DFT results

With r²SCAN, we obtain for an oxygen vacancy close to the interface between SiO2 and the polar faces of 4H-SiC (model 3) (0.8 Å into the amorphous SiO2 from interface 1, the Si face, (0001), of 4H-SiC against SiO2) (remark: one site in one model; a metastable level in HSE06; the same calculation in HSE06 missed its lab check) a +2/+1 CTL referenced to the 4H-SiC VBM of 0.16 eV.